Calculated properties

HSEsol predicts that a (111)-oriented Cs2PoI6 surface (Fm-3m, #225) (slab thickness = 20.3 Å) has a calculated direct band gap of 2.490 eV.